DFT results

Compound	Space group	Case	Theory	Remark	Surface energy [J/m²]
monoclinic Mo2TiHfN4(010) slab	C2/m	5.8 Å film	PET-OMat-S (machine-learned potential)	-	1.5
orthorhombic ordered Mg0.5Hg0.5S(100) slab	Pna2_1	3.5 Å film	r²SCAN	-	0.3
trigonal TiSi2C3(11-20) slab	P3m1	7.8 Å film	DFT-LDA	doubtful: it includes the strain energy of another functional's geometry	2.6
Mg2Cd2STe3	Cm	(010) surface, 8.9 Å film	r²SCAN+D4	-	0.4
Y2MnGa3	P63/mmc	(10-10) surface, 14.3 Å film	r²SCAN+rVV10	doubtful: it includes the strain energy of another functional's geometry	1.3
cubic MoW2Ta(110) slab	F-43m	11.2 Å film	r²SCAN+SOC	-	3.3
hexagonal SnAuLa(11-20) slab	P6_3mc	4.8 Å film	SevenNet-l3i5 (machine-learned potential)	-	0.8
hexagonal HfNbCSn(11-20) slab	P6_3mc	8.1 Å film	r²SCAN+SOC	doubtful: it includes the strain energy of another functional's geometry	2.0
orthorhombic AlIn5As3Sb3(110) slab	Amm2	8.2 Å film	TM	doubtful: it includes the strain energy of another functional's geometry	0.5
tetragonal MgBa2F6(100) slab	I4/mmm	4.0 Å film	optPBE-vdW	doubtful: it includes the strain energy of another functional's geometry	0.5
Mg2TaN3	C2/c	(110) surface, 14.9 Å film	SevenNet-0 (machine-learned potential)	-	1.3
hexagonal AlCuTi(11-20) slab	P-6m2	10.5 Å film	DFT-LDA	doubtful: it includes the strain energy of another functional's geometry	2.1